DFT results

Crystal	Symmetry	System	Theory	Remark	top zone-centre optical mode [cm-1]
monoclinic ordered In<sub>0.5</sub>Al<sub>0.5</sub>Cl<sub>3</sub>	C2	(001) in-plane biaxial strain of +0.5%	rVV10	without LO-TO splitting	346
trigonal ScPd<sub>2</sub>ZnGa<sub>2</sub>	P-3m1	-	DFT (PBEsol)	without LO-TO splitting	231
monoclinic ordered MgHfAs<sub>0.5</sub>P<sub>1.5</sub>	Pm	P = 3 GPa	MACE-MPA-0 (machine-learned potential)	without LO-TO splitting	318
orthorhombic BaCu<sub>2</sub>P<sub>4</sub>	Fddd	at the lattice parameters of BaAu<sub>2</sub>P<sub>4</sub>	MACE-MPA-0 (machine-learned potential)	without LO-TO splitting	339
Cu2AgB	R3m	-	DFT (PBEsol)	without LO-TO splitting	546
tetragonal VPd<sub>2</sub>Au	P4/mmm	-	vdW-DF3-opt1	without LO-TO splitting	277
tetragonal ordered MgSe<sub>0.5</sub>Te<sub>0.5</sub>	I-42d	-	DFT (r2SCAN)	without LO-TO splitting	306
NiAs-type PtSn	-	(0001) in-plane biaxial strain of -0.75%	SG4	without LO-TO splitting	192